Tantalum replacing germanium (Ta(Ge)) in Ge4Se3S (P-1, No. 2) (ordered alloy, host site 2i (neighbors: 1 × S, 2 × Se, ⟨d⟩ = 2.53 Å)) was studied in hybrid DFT (HSE06) (remark: a charge may not be stable), where its highest stable charge equals 3 e and its lowest stable charge equals -2 e.

Within DD-RSH-CAM, tin replacing arsenic (Sn(As)) in luzonite AlGa3As4 (alloy with ordered site occupancies) (remark: this method missed its lab check) is found to have a highest stable charge of 1 e and a lowest stable charge of -1 e.

Within DD-RSH-CAM, interstitial Pd in cubic La2O3 (Ia-3) (remark: a further charge may be stable; a lower state may be missing; this method missed its lab check) is found to have a highest stable charge of 4 e.

Within r2SCAN+rVV10 with HSE06 band edges, interstitial Al in MgZnSe2 (P-4m2) (an ordered alloy) (remark: a lower state may be missing) is found to have a highest stable charge of 3 e and a lowest stable charge of -1 e.

Within DD-RSH-CAM, lithium replacing gallium (Li(Ga)) in Al3GaP4 (P-43m, No. 215) (alloy with ordered site occupancies) (remark: a charge may not be stable) is found to have a highest stable charge of 4 e.

Barium replacing zinc (Ba(Zn)) in ZnMgO2 (Pmc21, No. 26) (alloy with ordered site occupancies) was studied in r2SCAN with HSE06 band edges, where its highest stable charge equals 1 e and its lowest stable charge equals 0.00 e.

Hydrogen replacing sulfur (H(S)) in galena (PbS) was studied in r2SCAN+rVV10 with HSE06 band edges (remark: a further charge may be stable; this method missed its lab check), where its highest stable charge equals 1 e and its lowest stable charge equals 0.00 e.

Gallium replacing carbon (Ga(C)) in Si2CN4 (Aea2, No. 41) was studied in r2SCAN with HSE06 band edges (remark: a further charge may be stable; this method missed its lab check), where its highest stable charge equals 0.00 e.

Lead replacing tantalum (Pb(Ta)) in anosovite-type Ta3N5 (Wyckoff position 8f, coordinated by 6 N at 2.09 Å on average) was studied in r2SCAN with HSE06 band edges (remark: a further charge may be stable; this method missed its lab check), where its highest stable charge equals 3 e.

Manganese replacing aluminum (Mn(Al)) in AlGa7As8 (F-43m, No. 216) (alloy with ordered site occupancies) was studied in DD-RSH-CAM (remark: a further charge may be stable; this method missed its lab check), where its highest stable charge equals 0.00 e and its lowest stable charge equals -1 e.

Within hybrid DFT (HSE06), zirconium replacing aluminum (Zr(Al)) in AlGaSb2 (P-4m2, No. 115) (alloy with ordered site occupancies) (remark: this method missed its lab check) is found to have a highest stable charge of 1 e and a lowest stable charge of 0.00 e.

Within hybrid DFT (HSE06), rhenium replacing gallium (Re(Ga)) in GaSb (remark: a charge may not be stable) is found to have a highest stable charge of 0.00 e and a lowest stable charge of -1 e.

Within r2SCAN+rVV10 with HSE06 band edges, tellurium replacing selenium (Te(Se)) in orthorhombic Sb2Se3 (Pnma, No. 62) (Wyckoff 4c, CN = 3 (Sb), d_avg = 2.87 Å) (remark: a charge may not be stable; a further charge may be stable) is found to have a highest stable charge of 2 e and a lowest stable charge of 0.00 e.

Bi on Ce's site in ceria (CeO2) (Fm-3m) was studied in DD-RSH-CAM (remark: this method missed its lab check), where its highest stable charge equals 1 e and its lowest stable charge equals -1 e.

Within hybrid DFT (HSE06), S on As's site in InAl3As4 (P-43m) (an ordered alloy) (remark: a charge may not be stable; a further charge may be stable; this method missed its lab check) is found to have a highest stable charge of 1 e and a lowest stable charge of -1 e.

A chromium interstitial defect (Cr(i)) in Al4Sb3As (P-43m, No. 215) (alloy with ordered site occupancies) was studied in DD-RSH-CAM (remark: a lower state may be missing; a charge may not be stable; a further charge may be stable; this method missed its lab check), where its highest stable charge equals 2 e.

P on Cd's site in zinc-blende CdTe (F-43m) was studied in DD-RSH-CAM (remark: a lower state may be missing; a further charge may be stable), where its highest stable charge equals 1 e and its lowest stable charge equals -1 e.

Lithium replacing indium (Li(In)) in InN was studied in hybrid DFT (HSE06) (remark: this method missed its lab check), where its highest stable charge equals 2 e and its lowest stable charge equals 0.00 e.

Interstitial Si in Zn4SeS3 (P-43m) (an ordered alloy) was studied in hybrid DFT (HSE06) (remark: a lower state may be missing; the guest may have taken a host atom's site; this method missed its lab check), where its highest stable charge equals 4 e.

Within DD-RSH-CAM, Pb on In's site in InAl3P4 (P-43m) (an ordered alloy) (remark: a lower state may be missing; a further charge may be stable; this method missed its lab check) is found to have a highest stable charge of 1 e and a lowest stable charge of -1 e.

Within DD-RSH-CAM, potassium replacing hafnium (K(Hf)) in ZrHfO4 (Cmmm, No. 65) (remark: a further charge may be stable) is found to have a highest stable charge of 1 e and a lowest stable charge of -3 e.

Within DD-RSH-CAM, arsenic replacing oxygen (As(O)) in bixbyite Sc2O3 (remark: the carriers may be the host's own; a charge may not be stable; a further charge may be stable; this method missed its lab check) is found to have a highest stable charge of 7 e.

Rhenium replacing calcium (Re(Ca)) in CaF2 (Fm-3m, No. 225) was studied in hybrid DFT (HSE06) (remark: a further charge may be stable; the carriers may be the host's own; a charge may not be stable), where its highest stable charge equals 4 e.

Within r2SCAN+rVV10 with HSE06 band edges, silver replacing bismuth (Ag(Bi)) in BiSbTe3 (P2/m, No. 10) (alloy with ordered site occupancies) (remark: a further charge may be stable; this method missed its lab check) is found to have a highest stable charge of 0.00 e and a lowest stable charge of -2 e.